With rev-vdW-DF2, we obtain for RbKAuAs in P2<sub>1</sub>/m, no. 11 a heat of formation of -0.51 eV/atom.